Simulation summary

IrW, (110) thin film, around 8 Å thick, {100} surface in the parent cubic setting, substitutional Co on the outermost Ir sites by PBEsol+DMFT => maximum PM-phase persistent d-shell moment 0.470 Bohr magnetons, instantaneous d-shell moment (maximum over sites) 1.528 Bohr magnetons, quasiparticle mass enhancement 1.435
InKGe2O6 (space group #15), (0 0 1) surface, d_slab = 10.9 Å by HISS => computed band-gap energy 4.03 eV
GaAuTe3 (space group #2), (0 1 0) surface, d_slab = 6.4 Å by mBEEF => computed smallest valence-to-conduction band gap at the same k-point 0.469 eV
Zn3LaMg2 (space group #191), substitutional Hg on the Zn site (Hg_Zn), 1-in-18 replacement by LDA (remark: doubtful: it includes the strain energy of another functional's geometry) => substitutional energy -0.50 eV